Calculated properties

[r²SCAN on HSE06 geometries] theta-Al₂O₃, N_O defect, net charge 0, electron spin 1/2, host O site with 3 bonds to Al averaging 1.79 Å, symmetry close to Cs: sum of Al atomic spin populations = 0.00 electrons, sum of N atomic spin populations = 0.84 electrons, sum of O atomic spin populations = 0.16 electrons
[DD-PBE0 on HSE06 geometries] Al1 N1, O_N–V_Al, q = 0, S = 1, approx. Cs point group: sum of Al atomic spin populations = 0.01 electrons, sum of N atomic spin populations = 1.99 electrons, sum of O atomic spin populations = 0.00 electrons
[DD-PBE0 on HSE06 geometries] Ga1 In1 O4 Zn1 (space group P2/m), Al_Ga–N_O, S = 1/2 center in charge state +2 on the O site (2 Ga + 2 Zn, d_avg = 1.99 Å), symmetry close to Cs, host with ordered rows of Ga and Zn: sum of Al atomic spin populations = 0.00 electrons, sum of Ga atomic spin populations = 0.00 electrons, sum of In atomic spin populations = 0.00 electrons, sum of N atomic spin populations = 0.52 electrons, sum of O atomic spin populations = 0.41 electrons, sum of Zn atomic spin populations = 0.07 electrons
[PBEsol on HSE06 geometries] Si, Al_Si–Ga_Si, S = 1/2 center, net charge -1, symmetry ~C3v: sum of Al atomic spin populations = 0.20 electrons, sum of Ga atomic spin populations = 0.22 electrons, sum of Si atomic spin populations = 0.58 electrons
[DD-PBE0 on HSE06 geometries] wurtzite GaN (space group P63mc), Al on Ga's site next to interstitial N, charge +2, spin 1/2, about C1 symmetry: sum of Al atomic spin populations = 0.01 electrons, sum of Ga atomic spin populations = 0.07 electrons, sum of N atomic spin populations = 0.91 electrons
[r²SCAN on HSE06 geometries] α-quartz SiO₂, Al_Si–B_Si, -1 charge state, S = 1/2, symmetry close to C1 (remark: HSE06, which gave the structure, may spread the hole too far): sum of Al atomic spin populations = -0.01 electrons, sum of B atomic spin populations = -0.02 electrons, sum of O atomic spin populations = 1.02 electrons, sum of Si atomic spin populations = 0.00 electrons
[PBEsol on HSE06 geometries] N2 O1 Si2 (space group Cmc2₁), Al_Si–V_O, 0 charge state, S = 1/2, symmetry close to C1 (remark: this charge is never the stable one): sum of Al atomic spin populations = 0.20 electrons, sum of N atomic spin populations = 0.33 electrons, sum of O atomic spin populations = 0.03 electrons, sum of Si atomic spin populations = 0.44 electrons
[r²SCAN on HSE06 geometries] tetragonal SrTiO₃, Al_Ti defect, charge state +1, total spin 1, approximate point group C1 (remark: some of the distortion may be the host's own): sum of Al atomic spin populations = -0.02 electrons, sum of O atomic spin populations = 2.15 electrons, sum of Sr atomic spin populations = -0.03 electrons, sum of Ti atomic spin populations = -0.11 electrons
[DFT-HSE06] 4H-SiC (space group P6₃mc), Al_Si–V_C, 4H phase, S = 1/2 center at the Si h site and C k site, net charge -2 e, local symmetry close to Cs: sum of Al atomic spin populations = 0.10 electrons, sum of C atomic spin populations = 0.29 electrons, sum of Si atomic spin populations = 0.61 electrons
[DFT-HSE06] monoclinic HfO₂ (space group P2₁/c), Al_Hf–Hᵢ, -1 charge state, S = 1/2, symmetry close to C1 (remark: this charge is never the stable one): sum of Al atomic spin populations = 0.00 electrons, sum of H atomic spin populations = 0.01 electrons, sum of Hf atomic spin populations = 0.64 electrons, sum of O atomic spin populations = 0.35 electrons
[PBEsol on HSE06 geometries] ordered Hf₀.₅Zr₀.₅O₂ (space group Pc), Al_Hf–V_O, polar o-phase, (001) planes stacked Hf/Zr/Hf/Zr, q = 0, spin state S = 1/2, O site with a first shell of 2 Hf + 2 Zr at d_avg = 2.19 Å, local symmetry ~C1: sum of Al atomic spin populations = 0.00 electrons, sum of Hf atomic spin populations = 0.27 electrons, sum of O atomic spin populations = 0.31 electrons, sum of Zr atomic spin populations = 0.41 electrons
[PBEsol on HSE06 geometries] β-Si3N4 (space group P63/m), Al on Si's site next to a vacancy of N, charge +1, spin 1/2, on the N site with 3 Si at a mean 1.73 Å, about Cs symmetry (remark: this charge is never the stable one): sum of Al atomic spin populations = 0.09 electrons, sum of N atomic spin populations = 0.38 electrons, sum of Si atomic spin populations = 0.53 electrons